| Crystal | Space group | Case | Theory | Remark | Result | experiment |
|---|---|---|---|---|---|---|
| Zr4SiN3 | P2/m | - | AM05 | - | volume 13.8 Å³/atom | - |
| TlGaSeTe | P-3m1 | - | PBE+D3(BJ) | - | electronic density of states near the Fermi level (within about 0.2 eV) 0.138 states/eV per atom | - |
| Hf4Zr2TiIrSi8 | Pm | - | PET-OMat-S (machine-learned potential) | - | Hill shear modulus 77.17 GPa; modulus of elasticity (Hill average) 197.6 GPa; maximum zone-centre vibrational frequency of the computational cell 413.7 cm-1; mixing enthalpy with respect to Pm Hf4Ti3IrSi8 and Pm Hf4Zr3IrSi8 7.097 meV per atom; νH 0.281; longitudinal wave speed cL in a polycrystal 5.453 km/s | - |
| BaSnS2 | P2_1/c | - | HSE06@PBE | - | calculated band gap 2.33 eV | band gap = 2.4 eV (monoclinic) |
| ordered Ge0.25Si0.75O2(100) | Cmmm | 9.1 Å thin film | SevenNet-0+D3(BJ) (machine-learned potential) | - | surface energy γ 1.63 J m⁻² | - |
| Pt3S2Se4 | C2/m | sheet, 2 layers | PBE+D3(BJ) | - | E_vac − E_CBM 4.60 eV | - |
| AgIn(100) | C2/m | 14.3 Å thin film | r2SCAN meta-GGA | - | ⟨dNN⟩ 2.897 Å; distance between the top and bottom atomic planes of the slab 12.66 Å; closest atom–atom distance 2.844 Å | - |
| TiTaCN | R3m | neutral Ta monovacancy, supercell size: 28 atoms, reference: pure elements | r2SCAN+SOC | doubtful: it includes the strain energy of another functional's geometry | energy of formation 2.60 eV | - |